[r²SCAN+D3(BJ)+SOC] tetragonal Ir-Pt-Al compound IrPt2Al3 (I4/mmm): electronic density of states near the Fermi level (within about 0.4 eV) = 0.217 states/eV per atom
[HSE06 hybrid DFT] orthorhombic S2Si: calculated maximum gap around the Fermi energy = 3.881 eV, calculated HOMO-LUMO energy gap ΔE_HL = 3.881 eV
[r2SCAN meta-GGA] Li3NbO4 (I4/mmm), (100) surface, 8.2 Å film: IP = 6.35 eV
[r²SCAN+SOC] tetragonal barium platinum silicide Ba2Pt5Si (I4mm), Sn_Si center, 1 in 4: electronic density of states near the Fermi level (within about 0.4 eV) = 0.377 states/eV per atom